beta-Ga2O3 (space group #12), Be at the Ga position complexed with In at the Ga position, charge +1, spin 1, on the Ga site with 4 O at a mean 1.84 Å and the Ga site with 6 O at a mean 2.00 Å, about C1 symmetry, nucleus: O with 3 Ga at 1.87 to 2.00 Å, 4.55 Å from the atom with the most spin | HSE06 | ¹⁷O isotropic hyperfine coupling constant -25.7 MHz | uniaxial hyperfine constant b of the oxygen-17 nucleus (A∥ = a + 2b) -19.5 MHz | e²qQ/h for ¹⁷O 1.38 MHz | quadrupolar asymmetry parameter η_Q 0.15 | net unpaired spin inside the atomic Voronoi polyhedron 0.229 electrons | net s-electron spin within the atom's projector augmented-wave sphere 0.008 electrons
α-Al2O3, La at the Al position complexed with an O vacancy, charge +1, spin 1/2, about C1 symmetry, nucleus: O with 4 Al at 1.85 to 1.98 Å, 1.95 Å from the atom with the most spin | r2SCAN on HSE06 geometries (remark: in a test radical the isotropic part was over 25% off the all-electron value) | ¹⁷O isotropic hyperfine coupling constant -55.6 MHz | uniaxial hyperfine constant b of the oxygen-17 nucleus (A∥ = a + 2b) -7.84 MHz
monoclinic ZrO2, C at the O position complexed with Ti at the Zr position, charge -1, spin 1/2, on the O site with 4 Zr at a mean 2.21 Å, about C1 symmetry, nucleus: O with 3 Zr at 2.12 to 2.21 Å and 1 Ti at 2.32 Å, 2.57 Å from the atom with the most spin | r2SCAN on HSE06 geometries (remark: this charge is never the stable one; in a test radical the isotropic part was over 25% off the all-electron value) | ¹⁷O isotropic hyperfine coupling constant -24.9 MHz | uniaxial hyperfine constant b of the oxygen-17 nucleus (A∥ = a + 2b) -9.60 MHz
HfO2 (space group Pca21), Si on Hf's site next to interstitial O, charge +1, spin 1/2, about C1 symmetry, nucleus: O with 4 Hf at 2.10 to 2.27 Å, 3.47 Å from the atom with the most spin | HSE06 (remark: the electron may be partly the host's own) | ¹⁷O isotropic hyperfine coupling constant -8.24 MHz | uniaxial hyperfine constant b of the oxygen-17 nucleus (A∥ = a + 2b) -4.97 MHz | e²qQ/h for ¹⁷O -1.38 MHz | quadrupolar asymmetry parameter η_Q 0.53 | net unpaired spin inside the atomic Voronoi polyhedron 0.027 electrons | net s-electron spin within the atom's projector augmented-wave sphere 0.001 electrons
HfZrO4 (space group Pc), Si on Hf's site next to a vacancy of O, polar orthorhombic phase, Hf and Zr in alternate (001) planes, charge +1, spin 1/2, on the O site with 2 Hf and 2 Zr at a mean 2.19 Å, about C1 symmetry, nucleus: O with 2 Zr at 2.03 to 2.18 Å and 1 Hf at 2.09 Å, 3.5 Å from the atom with the most spin | r2SCAN on HSE06 geometries (remark: this charge is never the stable one; in a test radical the isotropic part was over 25% off the all-electron value) | ¹⁷O isotropic hyperfine coupling constant -7.00 MHz | uniaxial hyperfine constant b of the oxygen-17 nucleus (A∥ = a + 2b) -2.87 MHz
low quartz (SiO2), As at the Si position complexed with Ga at the Si position, charge +1, spin 1/2, about C1 symmetry, nucleus: O with 1 Si at 1.70 Å and 1 Ga at 1.94 Å, with the most spin | r2SCAN on HSE06 geometries (remark: HSE06, which gave the structure, may spread the hole too far; in a test radical the isotropic part was over 25% off the all-electron value) | ¹⁷O isotropic hyperfine coupling constant -83.3 MHz | uniaxial hyperfine constant b of the oxygen-17 nucleus (A∥ = a + 2b) -107 MHz
rock salt MgO, B at the Mg position complexed with B at the Mg position, charge -1, spin 1/2, about C2v symmetry, nucleus: O with 1 B at 1.44 Å and 4 Mg at 1.97 to 2.23 Å, 1.44 Å from the atom with the most spin, mean of 2 alike | DD-PBE0 on HSE06 geometries | ¹⁷O isotropic hyperfine coupling constant -3.73 MHz | uniaxial hyperfine constant b of the oxygen-17 nucleus (A∥ = a + 2b) -7.35 MHz | e²qQ/h for ¹⁷O -4.49 MHz | net unpaired spin inside the atomic Voronoi polyhedron 0.038 electrons
C-type Y2O3, Cu at the Y position, charge -1, spin 1/2, on the Y site with 6 O at a mean 2.28 Å, about C1 symmetry, nucleus: O with 1 Cu at 2.13 Å and 3 Y at 2.24 to 2.34 Å, 2.13 Å from the atom with the most spin | r2SCAN on HSE06 geometries (remark: in a test radical the isotropic part was over 25% off the all-electron value) | ¹⁷O isotropic hyperfine coupling constant -40.4 MHz | uniaxial hyperfine constant b of the oxygen-17 nucleus (A∥ = a + 2b) -17.0 MHz